DFT results

Compound	Symmetry	Case	Functional	Result
one lead atom on an unsupported 1T-phase HfS<sub>2</sub> monolayer with one sulfur vacancy on the upper side	-	adsorption from the upper side, relaxed	r2SCAN+rVV10	Pb Bader charge 0.40 e; shortest lead–sulfur distance 2.84 angstrom; shortest lead–hafnium distance 3.35 angstrom
one Pb atom on a free-standing 1H-WS<sub>2</sub> sheet with an O impurity on one S site of the upper surface	-	adsorption from the upper side, relaxed	r2SCAN+rVV10	Pb Bader charge 0.41 e; Pb magnetic moment (Hirshfeld) 1.28 μB; net spin magnetization 2 μB; shortest lead–oxygen distance 2.43 angstrom
Ir	Fm-3m	cleavage through a sheet of Pb on Ir sites in the (111) plane, 3.91 Pb per nm² or 1 per 4 primitive cells of the plane, neutral cell, cut between atomic planes 2.22 Å apart, with Pb on the relaxed surface after cleaving	DFT-r2SCAN	net Bader charge of lead 0.63 e; closest Pb-Ir contact 2.917 angstrom; Pb height above the topmost host atom 1.06 angstrom